Q: What does r²SCAN give for BeHgS2 [Pmn21]?
A: The hole mass (harmonic mean over directions) is 0.953 m_e.

Task: estimate the HSE result for BaPd3Ga2 [P6/mmm].
Answer: density of states within about 0.4 eV of the Fermi level 0.238 states/eV per atom

Task: estimate the r²SCAN+D3(BJ)-ATM+SOC result for the (100) surface of HfTi2N2 [Immm] (9.3 Å film).
Answer: density of states within about 0.2 eV of the Fermi level 0.592 states/eV per atom

Q: What does r²SCAN give for Hf3BSe3 [P21/m]?
A: The lattice constant a is 7.494 Å, the lattice constant b is 3.610 Å, the lattice constant c is 10.41 Å, the density is 9.239 g/cm³, the mean distance to the nearest neighbour is 2.502 Å and the β of the conventional cell is 90.62 °.

Task: estimate the r²SCAN+SOC result for NbWMo [I4mm].
Answer: volume 16.4 Å³/atom

Q: What does HSE12+SOC give for the (11-20) Na2ThF6 surface [P-31m] (8.4 Å film) (remark: doubtful: it includes the strain energy of another functional's geometry)?
A: The surface energy is 0.54 J/m2.

Task: estimate the HSE result for substitutional Ga on the Zn site (Ga_{Zn}) in La3Pt4Zn4 [C2/m] (1 in 12).
Answer: substitution energy -0.47 eV

Q: What does SOGGA give for Cu4Tl3InTe8 [C2] (remark: doubtful: it includes the strain energy of another functional's geometry)?
A: The formation energy is -0.07 eV/atom.

Task: estimate the GGA-PBEsol result for BeCd4Se4S [I-4].
Answer: hole mass (harmonic mean over directions) 0.243 m_e, shear modulus (Hill average) 20.59 GPa, Young's modulus (Hill average) 55.27 GPa, elastic constant C11 79.99 GPa, elastic constant C12 43.85 GPa and elastic constant C13 50.46 GPa

Task: estimate the HSE result for the (010) Pb5CdS6 surface [C2/m] (12.3 Å film).
Answer: calculated smallest direct gap 1.963 eV

Task: estimate the GGA-PBEsol result for LiSrP [Pnma].
Answer: volume 21.0 Å³/atom

Q: What does r²SCAN give for the (100) Sn4PSe3 surface [I4/mmm] (8.7 Å film)?
A: The surface energy is 0.26 J/m2.

Task: estimate the LDA result for substitutional vanadium on the Ti site in Zr3Ti3NiSb2 [P31m] (1 in 9).
Answer: density of states within about 0.4 eV of the Fermi level 1.039 states/eV per atom

Task: estimate the DD-r²SCANH result for Rb2In2As2O [C2/m].
Answer: calculated widest gap near the Fermi level 1.803 eV and calculated gap between filled and empty levels 1.803 eV

Q: What does GGA-PBEsol give for a neutral Ge antisite on the Si site (Ge_{Si}) (site 1 of 4) in ordered Sn0.5Ge0.5Si2N4 [Pm] (28-atom cell)?
A: The calculated widest gap near the Fermi level is 2.681 eV and the calculated gap between filled and empty levels is 2.681 eV.

Task: estimate the r²SCAN result for S substituting for Se in a sheet of HgTeSe2 (1 in 24).
Answer: ionization potential 5.67 eV

Task: estimate the r²SCAN result for a neutral Zn antisite on the Ta site (Zn_{Ta}) in Ta2MoZn [P4/mmm] (32-atom cell).
Answer: mean outward shift of the defect site's first shell of neighbours -0.021 Å and largest shift of a host atom 0.085 Å

Task: estimate the GGA-PBEsol result for substitutional Zn on the Ga site (Zn_{Ga}) (site 1 of 3) in Ga3AlN3P [Pm] (1 in 12).
Answer: substitution energy 0.56 eV

Task: estimate the r²SCAN+SOC result for a 2D sheet of Zr2TiTe6 (remark: doubtful).
Answer: density of states within about 0.4 eV of the Fermi level 0.314 states/eV per atom

Task: estimate the GGA-PBEsol result for Zn substituting for Mg (4-fold site) in Mg2Ge3O8 [P63mc] (1 in 4).
Answer: substitution energy 2.50 eV

Q: What does r²SCAN give for substitutional Cs on the Ba site (Cs_{Ba}) in Ba2LaTaO6 [C2/m] (1 in 8)?
A: The lattice constant a is 10.60 Å, the lattice constant b is 6.120 Å, the lattice constant c is 6.177 Å, the mean distance from the doped site to its 5 nearest neighbours is 3.059 Å and the change in volume per atom is 0.963 %.

Task: estimate the GGA-PBEsol result for a neutral Pt-on-Ni antisite (site 2 of 2) in PtNi2Ga [I-4m2] (32-atom cell, from the pure elements).
Answer: formation energy 0.30 eV

Q: What does GAM give for substitutional Cl on the Te site (Cl_{Te}) (3-fold site) in Fe3Te4 [R-3] (1 in 16) (remark: doubtful: it includes the strain energy of another functional's geometry)?
A: The substitution energy is -0.85 eV.

Q: What does GGA-PBEsol give for the (110) TaPdZn2 surface [P4/mmm] (6.1 Å film) (remark: doubtful: the k-mesh, or the interpolation on it, may be too coarse)?
A: The work function is 4.50 eV.